DFT results

LaUCd₂Sb₂O₂ (No. 99) by r2SCAN => on-site magnetic moment m_U 2.33 Bohr magnetons
ZrTi₇Ni₅ (No. 44) by r2SCAN => on-site magnetic moment m_Zr 0.10 Bohr magnetons